DFT results

PBE+D3(BJ) gives a sheet of 4H-SnS2 (4-layer) a nearest-neighbor distance averaged over all atoms of 2.582 Å, a height difference Δz between the highest and lowest atoms of 20.50 Å and a mean spacing of neighbouring layers of 5.847 Å.
PBEsol gives neutral antisite Al on the Ga sublattice (AlGa) in indium gallium aluminum antimonide (InGaAlSb3) (P3m1) (simulation box of 24 atoms) a calculated electronic gap between occupied and empty levels of 0.022 eV.
PBE gives a Ga substitutional on Ge (GaGe) in ordered Ge0.25Si0.75 (R-3m) (sublattice concentration 1/8) a ΔE_sub of 0.52 eV.
vdW-DF-C09 predicts that a neutral Sn monovacancy (VSn) in ordered Sn0.25Si0.75 (C2) (simulation box of 32 atoms) has a N(E) within ~0.4 eV of E_F of 0.202 states/eV per atom.
PBEsol gives a Cd substitutional on Al (CdAl) in intermetallic MgCuAl2 (Cmcm) (sublattice concentration 1/16) a ΔE_sub of 0.43 eV.
PBEsol gives the (110) face of L10 NiPt (5.7-Å-thick slab) a work function Φ of 5.41 eV.
PBE predicts that the (100) face of α-ThSi2-type LaSi2 (8.7-Å-thick slab) (remark: doubtful) has a N(E) within ~0.2 eV of E_F of 0.691 states/eV per atom.
HSE06 gives the (001) face of magnesium zinc oxide (Mg2ZnO3) (Immm) (18.1-Å-thick slab) a calculated minimum direct energy gap of 2.890 eV.